F-terminated Si(100)-(2×1), one F per dimer atom, etch step (*Si)2(*SiF)SiF + H(g) → (*Si)2SiHF + *SiF• (H• breaking the Si-Si dimer bond), simulation cell with a 1.18 nm² cross-section parallel to the surface; r2SCAN+rVV10 (remark: this method missed its lab check on barriers; no saddle was found; semilocal DFT tends to lower or remove radicals' barriers); activation barrier from the start of the path 0.00 eV
Li₂IrIn (space group F4̄3m, No. 216), relaxed using the r2SCAN functional; r2SCAN + Boltzmann transport with a constant mean free path (remark: this method missed its lab check; the mean Hall coefficient's sign depends on the scattering that is assumed; the bands' parts of the mean Hall coefficient nearly cancel, so unequal scattering could change even its sign); ordinary RH at 295 K (low-field limit, negative if electron-like) -0.570 ×10⁻¹⁰ m³/C
alpha-cristobalite SiO₂ (101) surface carrying 4.9 × 10¹⁴ single silanols/cm², band of the O-H stretch of weakly hydrogen-bonded OH bonded to Si (2 modes per cell) at the reacting site after the step O-H* + Si(nPr)Cl3 → O-Si(nPr)Cl2* + HCl, cell covering 1.6 square nanometres; rev-vdW-DF2 (remark: such values missed their lab check in r2SCAN+rVV10; the product may have lower forms); intensity-weighted centroid of the harmonic frequencies 3600 cm-1
hydroxylated α-Al₂O₃(0001) surface with 15.3 bridging OH groups per nm², band of the Si-Cl stretch of Cl bonded to Si (mixed with the motion of the slab's own bonds; one mode per cell) at the reacting site after the step O-H* + SiH2Cl2 → O-SiH2Cl* + HCl, cell covering 1.4 square nanometres; PBEsol (remark: such values missed their lab check in r2SCAN+rVV10; the product may have lower forms; less sure, as it couples to atoms that were held); harmonic vibrational wavenumber ν̃ 476 cm-1
gas-phase dissociation CH2SiMe3 → CH3Si(CH)(CH3)2 + H, parent molecule: trimethylsilylmethyl radical; r2SCAN-D4//ωB97X-D3(BJ) (remark: not checked against measurements); bond cleavage energy at 0 K 4.29 eV
CH₂NH(ads) on the mixed Sc–Si termination of ScSi(010) (unit cell edges c < a < b); r2SCAN+rVV10//rev-vdW-DF2 (remark: the same calculation in rev-vdW-DF2 missed its lab check on binding energies); adsorption free energy in the harmonic approximation at 200 °C and 10 Pa -0.68 eV; adsorption free energy in the harmonic approximation at 300 °C and 10 Pa -0.43 eV; adsorption free energy in the harmonic approximation at 400 °C and 10 Pa -0.18 eV
thermal ALD of RhAl on Al/Rh-terminated RhAl(110) from Rh(Me-amd)(CO)2, then AlCl3, then H2, doses: 10 Pa for 2 s then 100 Pa for 10 s then 100 Pa for 10 s, with 5 s purges, Me-amd: N,N'-dimethylacetamidinate; a mean-field microkinetic model on rev-vdW-DF2 (worse than guessing on published processes) (remark: this model missed its lab check; growth from the precursor alone may be false; the precursor already loosens a ligand as it lands; the model has no sink for the precursor's carbon, so any that stays limits growth; by-products leave only because the model's crowding weakens their binding; unlimited, CVD-like growth from an endless supply of gas, off the film's composition, with solid C favoured); net growth per cycle (GPC) of Al at 400 °C 1.3 atoms/nm²; net growth per cycle (GPC) of Rh at 400 °C 48000 atoms/nm²
CoCp2 adsorbed on bare Pt(111), adsorbed as the whole molecule, 0.94 per square nanometre; r2SCAN+rVV10 (remark: the program warned about an electronic state; at best metastable, as a reacted form is lower in r2SCAN+rVV10); q_ads (Bader, net) 0.49 e; ΔΦ_ads -2.27 eV; magnitude of the net Hirshfeld spin moment on the adsorbate 0.00 μ_B
reaction Ru(cyclo[C(CH(CH2)(CH3))CHCHC(CH3)CHCH])* → Ru* + cyclo[C(CH(CH2)(CH3))CHCHC(CH3)CHCH]* on Ru(10-15); harmonic transition-state theory on optB88-vdW//rev-vdW-DF2 (remark: the same calculation in rev-vdW-DF2 missed its lab check on barriers; the barrier may be far too high, as the path may not begin at the reactant's lowest pose); log10 of the forward rate constant in s⁻¹ at 200 °C 3.3; log10 of the forward rate constant in s⁻¹ at 300 °C 5.1; log10 of the forward rate constant in s⁻¹ at 400 °C 6.3; log10 of the backward rate constant in site⁻¹ s⁻¹ at 300 °C and unit coverages 6.3
gas-phase reaction Ga(vinyl)3 → Ga(vinyl)2 + vinyl; CCSD(T)//PBE0-D3(BJ) (remark: not checked against measurements); bond dissociation enthalpy at 298 K 362.3 kJ/mol
one Ru atom on free-standing graphene with a divacancy, at the transition state for passing through; r2SCAN+rVV10; out-of-plane distance from the center plane of the sheet 0.00 Å; Ru Bader charge 0.81 e; Hirshfeld spin population of Ru, N↑ − N↓ 0.00 μ_B; net spin moment 0 μ_B; r_min(Ru–C) 1.85 Å; sheet deformation energy 2.64 eV
InGaZnO₄ in a low-density amorphous state at 5.24 g/cm³, In atom (neighbours O at 2.08, 2.09, 2.16 and 2.16 Å; H at 1.87 Å; nearest metal Ga at 3.17 Å; 1.87 Å from the defect) at an O vacancy holding one H (charge +1; as H on metal; the missing O was bonded to 2 In and 1 Ga; nearest metals In at 2.0 Å, Ga at 2.0 Å, In at 2.1 Å, Ga at 3.0 Å and In at 3.5 Å); LAK on r2SCAN geometries (remark: such values missed their lab check, which had only other elements; a learned potential made the glass; the sign means little, as η is near 1); ¹¹⁵In NMR quadrupolar coupling parameter C_Q -258 MHz; EFG asymmetry parameter η 0.93
4-atom In cluster on the bare m-HfO₂(1̄11) surface, lowest in energy among the flat-lying isomers; r2SCAN+rVV10; shortest In-In distance in the cluster 3.06 Å; minimum distance to surface O atoms 2.28 Å; net Bader charge of the cluster 0.70 e; total Hirshfeld spin moment of the cluster 0.0 μ_B; binding energy of the cluster to the surface, relative to the free cluster in the same frozen geometry (positive if bound) 3.86 eV
WC (space group P6̄m2, No. 187), suspended (112̄0)-oriented film, 0.73 nm in thickness,, number of atomic layers N = 5; PBEsol on rescaled r2SCAN geometries (remark: functionals differ widely on its moments); max. site magnetic moment 0.00 μ_B
silicon-doped tetragonal-phase Hf₀.₅Zr₀.₅O₂ (P42/nmc), doping level 6.25% of cation sites, film constrained in plane to the (001) net of the polar phase, biaxially strained by -2%, own lowest-energy orientation, alloy modeled by one Hf₁₅Zr₁₅Si₂O₆₄ SQS; PBEsol (remark: the same calculation in r2SCAN+rVV10 missed its lab check; the tetragonal cell is distorted, and is tetragonal only on average); mean static dielectric constant at fixed strain 25.5; static ε33^S/ε0 (axis 3 along both the film normal and the fourfold axis) 20.9; smallest principal component of the clamped static dielectric tensor 20.6; intermediate principal low-frequency dielectric constant at constant strain, ionic plus electronic 26.8; largest principal static dielectric constant at fixed strain 29.0
WSi₂, step edge parallel to [11̄0] between (110) terraces, C11b structure, unreconstructed, one layer high, from the vicinal (1 1 -1) surface with terraces 7.8 Å wide, second lowest-energy edge termination in PBEsol at midway chemical potentials, whose least coordinated atom is Si with 5 neighbours, stoichiometric; PBEsol; drop in ledge energy per repeat length on geometry optimization 303 meV; total coordination deficit per step period relative to the terraces (r_cut = 3.13 Å) 4; translational period parallel to the ledge 4.53 Å; step height h 2.27 Å
chlorine substituting for oxygen in amorphous indium zinc oxide with In:Zn = 1:1, site average, EF at the conduction-band edge, referenced to ½Cl₂ and ½O₂; HISS (remark: a learned potential made the glass; not checked against measurements; the sites that gave a value needn't be typical; some sites trap no further electrons; some of its traps are shallow in r2SCAN, and may ionise in a larger cell); formation energy at charge -1 3.19 eV
gas-phase reaction MoCl4(NMe2) → MoCl4 + NMe2; PBE0-D3(BJ); Mo-L bond length in the reactant (L = leaving ligand, bound through N) 1.850 Å; total Wiberg-Mayer bond order to the dissociating ligand 1.34; relaxed stretching force constant of the bond being broken 455 N/m; q_Bader(leaving ligand) in the reactant -0.07 e; electronic dissociation energy to unrelaxed fragments 364 kJ/mol
YCu₂Si₂ (space group I4/mmm, No. 139), monocrystalline with (001) top facet, current flow in the plane of that facet and normal to [100], zero surface specularity; r2SCAN + a Boltzmann size-effect model (remark: not checked against measurements; its bulk resistivity comes from a calculation that missed its lab check); resistivity of a 5 nm wide square wire at 295 K 48.9 μΩ cm; resistivity of a 10 nm wide square wire at 295 K 29.1 μΩ cm; resistivity of a 20 nm wide square wire at 295 K 19.1 μΩ cm
thermal ALD of Mo on Mo(110) using CpMo(CO)3H followed by O₂, doses: 10 Pa for 2 s then 100 Pa for 10 s, with 5 s purges; a mean-field microkinetic model on r2SCAN+rVV10//rev-vdW-DF2 (worse than guessing on published processes) (remark: this model missed its lab check; the model has no sink for the precursor's carbon, so any that stays limits growth; saturation is unsure, as dense layers rebuild the surface; no growth of Mo, with solid MoO2 favoured; that may be false, as this functional puts deposition too far uphill); net growth per cycle (GPC) of Mo at 100 °C 0.00 atoms/nm²; net growth per cycle (GPC) of Mo at 200 °C 0.00 atoms/nm²
a-InGaZnO (In:Ga:Zn = 1:2:1), In atom (bonded to 6 O; 3.87 Å from the defect) at an O vacancy (charge +2; the missing O was bonded to 1 In and 2 Ga; nearest metals Ga at 2.1 Å, In at 2.4 Å, Ga at 2.5 Å, Ga at 3.2 Å and Ga at 3.4 Å); HSE06 on r2SCAN geometries (remark: such values missed their lab check, which had only other elements; a learned potential made the glass); ¹¹⁵In NMR quadrupolar coupling parameter C_Q -334 MHz
Ce-doped SnO₂ (P42/mnm, 3.12% of Sn sites substituted, 8.6×10²⁰ cm⁻³), neutral dopants in a periodic supercell, undoped r2SCAN lattice parameters, without SOC; TASK on r2SCAN geometries (remark: not checked against measurements); CB group velocity divided by that of the pristine host, corrected for supercell folding and taken at the level one electron per impurity atom would reach 0.95; unfolded CB spectral weight at EF assuming 1 e⁻ per dopant 83 %; Ce character of the conduction band at the Fermi level corresponding to one electron per dopant 4.8 %; projection of the pristine host conduction band onto the atom the dopant replaces, at the Fermi energy assuming one electron per dopant 1.7 %
gas-phase reaction Co2(CO)8 → 2 Co(CO)4; CCSD(T)//PBE0-D3(BJ) (remark: not checked against measurements; a large T1 diagnostic; the dimer is a loose pair); dissociation enthalpy at 298 K 122.2 kJ/mol
Cu₃Au (space group Pm3̄m, No. 221), 1/2[110](001) slip, cut between adjacent atomic planes with a spacing of 1.87 Å; r²SCAN; slip vector magnitude 2.640 Å